Computed values

Q: What does optB88-vdW//rev-vdW-DF2 give for B-precovered Ir(111) (21.3 B per nm²) with adsorbed IrCl(CO)3 (1.03 nm² cell) (remark: the same calculation in rev-vdW-DF2 missed its lab check on clean surfaces; the surface itself rearranges; an adsorbed state may be short-lived; it may split as it lands; the search may have missed a lower arrangement of the layer)?
A: The ΔΔE_ads vs. clean surface (positive = weaker binding) is 0.94 eV.

Q: What does harmonic transition-state theory on optB88-vdW//rev-vdW-DF2 give for the decomposition of adsorbed Rh(CH2CHCH2)(CO)2 to adsorbed Rh(CH2CHCH2)(CO) and CO over Al/Rh-terminated RhAl(110) with 15.8 preadsorbed rhodium atoms per square nanometer (1.01 nm² cell) (remark: the same calculation in rev-vdW-DF2 missed its lab check on clean surfaces' barriers; may be too fast, as any rise to the separated fragments isn't counted)?
A: The log10 of the fraction of gas-phase collisions with the surface that lead to reaction at 300 °C is 0.0.

Q: What does DFT (r2SCAN) give for a Ga atom (bonded to 4 O; 3.26 Å from the defect) at an O vacancy (charge +2; the missing O was bonded to 1 In and 2 Ga; nearest metals In at 1.9 Å, Ga at 2.5 Å, Ga at 2.6 Å, Ga at 3.0 Å and Ga at 3.3 Å) in In-Ga-Zn oxide (amorphous, 2:3:1 metal atomic ratio) (remark: not checked against measurements; a learned potential made the glass; without the cell's charged background, about 0.2 eV higher per unit of positive charge; with the core hole its sign may differ)?
A: The initial-state ΔBE(Ga 1s) vs. the Ga mean in the defect-free film is -0.07 eV and the initial-state chemical shift of the Ga 1s XPS binding energy from the same atom's defect-free value is 0.12 eV.

Task: estimate the hybrid DFT (HSE06) result for Hf on Si's site near the interface of monoclinic HfO2(001) on amorphous SiO2 (0.9 Å into the amorphous SiO2 from interface 2, at a site bonded to 4 O) (remark: one site in one model; shallow levels aren't counted).
Answer: q_stable at EF = E_VBM of monoclinic HfO2 0.00 e and stable charge with the Fermi level at the CBM of monoclinic HfO2 -1 e

Q: What does LAK on r2SCAN geometries give for F-43m GaP with [Se_P] = 1.5×10²¹ cm⁻³ (6.25% of P sites) (periodic array of neutral dopants, at the undoped r2SCAN lattice, no spin-orbit coupling) (remark: not checked against measurements)?
A: The shift of the valence band maximum on doping, referenced to the host atomic cores is -0.113 eV, the Bloch character retained by the valence band edge is 98 %, the Se-projected weight of the valence-band edge is 3.6 %, the host-core-aligned shift of the conduction band minimum (CBM) with doping is -0.112 eV, the CBM spectral weight is 84 % and the percentage contribution of selenium to the conduction band minimum (CBM) is 5.1 %.

Q: What does r2SCAN+rVV10 give for an N atom (in C4H12HfN2; bonded to 2 C and Hf, and to Ti of the surface) of the adsorbed product of the step Hf(NMe2)3* → Hf(NMe2)2* + NMe2* (earlier: Hf(NMe2)4 dissociates at its bond to NMe2) on clean TiN(100) (coverage 0.86 per nm²) (remark: the program warned about the relaxation's electronic state; the product may have lower forms)?
A: The N-C bond distance is 1.46 Å, the N-Hf bond distance is 2.14 Å, the N–Ti(surf) bond length is 2.32 Å and the vertical distance above the highest heavy atom of the adsorbate-free surface is 2.3 Å.

Q: What does HSE06 on r2SCAN geometries give for the recoil ejection of SiF from the surface of initially bare α-quartz SiO2(0001), closed by siloxane bridges, then modified (added HF: 0.7 per nm²) (kick along the outward normal to the group SiF as a whole, which has 3 Si-O bonds to the surface and whose Si lies 1.52 Å below the highest atom, 1.44 nm² cell at 0 K) (remark: not checked against measurements)?
A: The unrelaxed binding energy of SiF (cost of removal as a neutral unit, all atoms fixed) is 15.88 eV.

Task: estimate the PBEsol on HSE06 geometries result for F on O's site next to Ga on Hf's site in HfZrO4 (Pc) (polar orthorhombic phase, Hf and Zr in alternate (001) planes, charge +1, spin 1/2, on the O site with 2 Hf and 1 Zr at a mean 2.11 Å, about C1 symmetry, nucleus: F with 1 Hf at 2.08 Å and 1 Zr at 2.21 Å, part of the defect, 2.66 Å from the atom with the most spin) (remark: a lower, rearranged state exists).
Answer: net unpaired spin inside the atomic Voronoi polyhedron 0.004 electrons

Task: estimate the HSE06 ΔSCF on r2SCAN geometries result for an O atom (neighbours In at 2.02 Å (which has 4 O), In at 2.08 Å (5 O), In at 2.32 Å (6 O), In at 2.44 Å (6 O); 2.48 Å from the defect) at an O vacancy (charge +2; the missing O was bonded to 3 In; nearest metals In at 2.3 Å, In at 2.3 Å, In at 2.4 Å, Zn at 3.1 Å and In at 3.6 Å) in In-Zn-O in the amorphous phase (In:Zn at. ratio 2:1) (remark: not checked against measurements; a learned potential made the glass; without the cell's charged background, about 0.2 eV higher per unit of positive charge).
Answer: O 1s core-level binding energy shift relative to the O average in the defect-free film 0.81 eV

Task: estimate the hybrid DFT (HSE06) result for Ta on Si's site in Si2CN4 (Aea2) (remark: spin-orbit coupling matters here, and is left out; less sure for a partly filled d or f shell; a charge may not be stable; the carriers may be the host's own; the host's gap may be too narrow; this method missed its lab check).
Answer: (-/2-) double acceptor level above the valence band 4.42 eV and (-/2-) double acceptor level below the conduction band 1.36 eV

Q: What does LDA on r2SCAN+rVV10 geometries give for a shorted capacitor of polar (Pca21) Hf0.5Zr0.5O2 (001) between W(110) electrodes (8 cation planes thick, ordered alloy, bcc W strained to fit the film, abrupt single-domain model, polarization counted from cubic fluorite, with Ta in place of the metal of the electrode's first plane at its top interface, polarized toward the top interface) (remark: not checked against measurements)?
A: The internal electric field along the film normal (positive along the polarization) is -0.4 MV/cm.

Q: What does rev-vdW-DF2//r2SCAN+rVV10 give for the etch step (*N)2(*NH)Si(NH2) + HF(g) + NH3(g) → (*N)(*NH)SiF(NH2) + *NH + NH3(g) (HF breaking the Si-N back bond (to *N), with NH3 as the proton's relay) on amorphous Si3N4 surface terminated with 4.3 NH2 and 4.3 NH per nm² (at the Si that starts bonded to N at 1.71, N at 1.71, N at 1.81 and N at 1.85 Å, whose 1.81 Å bond breaks, 1.16 nm² cell) (remark: not checked against measurements; a proton is already shared or passed in the adsorbed state; one patch of a glass that a learned potential made; one site of one small amorphous model; the surface is metastable, as it has a lower form)?
A: The E_coads (both molecules before reaction, negative when bound) is -1.61 eV.

Q: What does rev-vdW-DF2 give for CH3CC(ads) → CH2CC(ads) + H(ads) on Al-terminated Ni2Al3(10-11) (remark: this method missed its lab check)?
A: The forward activation barrier from the adsorbed reactant is 1.13 eV.

Q: What does DFT (r2SCAN) give for an Ti atom inserted into amorphous Al2O3 (mean over cells' lowest sites) (remark: not checked against measurements; a learned potential made the glass)?
A: The (4+/3+) transition level above the valence band is 1.23 eV and the (3+/2+) triple donor level above the valence band is 2.81 eV.

Q: What does HSE06+D3(BJ)//r2SCAN+rVV10 give for 2-atom Ru cluster on the clean buckled-dimer Ge(100)-p(2×2) surface (lowest form found, including any reaction with the surface) (remark: the same calculation in r2SCAN+rVV10 missed its lab check; an atom lies within the surface; the lowest form lies wholly beneath the top layer; it reacts with the surface, and a lower structure may well be missing)?
A: The binding energy per atom relative to isolated adatoms (positive = bound) is -0.52 eV and the energy released per atom on forming the adsorbed cluster from free gas-phase atoms (positive if exothermic) is 5.04 eV.

Task: estimate the binary-encounter-Bethe (BEB) theory on Hartree-Fock orbitals with an ωB97M-V threshold result for gaseous BMe2Br (name: bromodimethylborane) (remark: this method missed its lab check).
Answer: peak total electron-impact ionisation cross-section 11.5 Å²